Computed values

Y3RuGa3Ge2 (10-10) surface (P-62m, no. 189), film thickness 11.9 Å / GGA-PBEsol / E_vac − EF 3.2 eV
FeCo4 (10-11) surface (P-3m1, no. 164), film thickness 8.5 Å / HSE / E_vac − EF 4.5 eV